* reaction Si₂H₆(a) + Cl(a) → SiH₃SiH₂(a) + HCl(a) on Si-terminated (112) tetragonal MoSi₂ precovered to 4.8 Cl per nm², slab area 1.24 × 10⁻¹⁴ cm² per cell: r²SCAN+rVV10//rev-vdW-DF2 (remark: the same calculation in rev-vdW-DF2 missed its lab check on clean surfaces' barriers; the surface itself rearranges; the layer rearranges into a higher form than its reference, and a lower one may exist) activation barrier from the separately adsorbed reactants 1.35 eV, reverse activation barrier from the separately adsorbed products 0.79 eV, energy of the transition state less that on the clean surface, both relative to the gas 0.51 eV
* reaction Pt(cod)* + O* → Pt* + cyclo[CH(O)CH₂CH₂CHCHCH₂CH₂CH]* on Pt(111), cod: 1,5-cyclooctadiene: rev-vdW-DF2 (remark: this method missed its lab check; the saddle is only one stage's, and another may be higher; DFT didn't follow the whole path) activation barrier from the separately adsorbed reactants 2.56 eV
* reaction Hf(N(CH3)2)(NH2)(Cp)* + H* → Hf(NH2)(Cp)* + HN(CH3)2* on Hf/N-terminated HfN(100): optB88-vdW//rev-vdW-DF2 (remark: the same calculation in rev-vdW-DF2 missed its lab check; the saddle is only one stage's, and another may be higher; DFT didn't follow the whole path) activation barrier from the separately adsorbed reactants 2.24 eV
* reaction Ti(N(CH3)2)2Cl2* + Si* → Ti(N(CH3)2)2Cl* + SiCl* on Si/Ti-terminated Ti5Si3(0001): r²SCAN+rVV10//rev-vdW-DF2 (remark: the same calculation in rev-vdW-DF2 missed its lab check; run without spin, with rev-vdW-DF2's change with spin added; the program warned about an electronic state; the barrier may be far too high, as the path may not begin at the reactant's lowest pose; only an estimate, as no saddle converged) activation barrier from the separately adsorbed reactants 1.11 eV
* reaction Ir(MeCp)(chd)* + O* → Ir(chd)* + cyclo[C(CH3)(O)CHCHCHCH]* on Ir(111) precovered with 7.4 O per nm², 1.61 nm² cell, chd: 1,3-cyclohexadiene: RPBE//rev-vdW-DF2 (remark: an adsorbed state may be short-lived; the path may rise further; only an estimate, as no saddle converged) activation barrier from the separately adsorbed reactants 1.92 eV
* reaction Rh(hfac)(CO)2* + O* → Rh(hfac)(CO)* + CO2* on Rh(111) precovered with 7.6 O per nm², 1.57 nm² cell, hfac: hexafluoroacetylacetonate: rev-vdW-DF2 (remark: this method missed its lab check on clean surfaces' barriers; the layer rearranges into a higher form than its reference, and a lower one may exist; the layer has a lower arrangement that the search missed; the search may have missed a lower arrangement of the layer; the barrier may be too low, as DFT didn't follow the whole path; DFT didn't follow the whole path) activation barrier from the separately adsorbed reactants 1.30 eV
* reaction Ru(dmbd)(CO)3* + O* → Ru(CO)3* + CH3C(CH2)C(CH3)CH2O* on Ru(10-15), dmbd: 2,3-dimethylbutadiene: rev-vdW-DF2 (remark: this method missed its lab check; the barrier may be far too high, as the path may not begin at the reactant's lowest pose) activation barrier from the separately adsorbed reactants 1.91 eV
* reaction of surface-bound Si₃H₈ with one fluorine adatom to yield SiH₃SiH₂SiH₂ and HF, both adsorbed, on the Si-terminated (210) face of HfSi (b axis shortest, a axis longest): rev-vdW-DF2 (remark: this method missed its lab check; an adsorbate has partly split; the barrier may be too low, as DFT didn't follow the whole path) activation barrier from the separately adsorbed reactants 1.91 eV
* the reaction Al(CH3CH(CH2)CH3)3* + CuI* → Al(CH3CH(CH2)CH3)3I* + Cu* on Al/Cu-terminated η2-CuAl(001) (axes b < c < a): RPBE//rev-vdW-DF2 (remark: a pose with a barely broken bond is lower; only an estimate, as no saddle converged) activation barrier from the separately adsorbed reactants 1.18 eV
* MoO₂I₂* + B* → MoO₂I* + BI* over Mo(110) at an B precoverage of 23.2 per nm², slab area 1.12 × 10⁻¹⁴ cm² per cell: optB88-vdW//rev-vdW-DF2 (remark: the same calculation in rev-vdW-DF2 missed its lab check on clean surfaces' barriers; the path may rise further; only an estimate, as no saddle converged) activation barrier from the separately adsorbed reactants 0.73 eV
* the reaction Cu(P(CH3)3)(Cp)* + O* → Cu(P(CH3)3)* + cyclo[CH(O)CHCHCHCH]* on Cu(111): optB88-vdW//rev-vdW-DF2 (remark: the same calculation in rev-vdW-DF2 missed its lab check; only an estimate, as no saddle converged; the top lies below the separated reactants or products) activation barrier from the separately adsorbed reactants 0.39 eV
* conversion of adsorbed AlH(CH₃)₂Cl and adsorbed RuCl(CO)₃ into adsorbed Al(CH₃)₂Cl and adsorbed RuHCl(CO)₃ on Al/Ru-terminated RuAl(110): RPBE//rev-vdW-DF2 (remark: the path's real top is probably higher; only an estimate, as no saddle converged) activation barrier from the separately adsorbed reactants 1.21 eV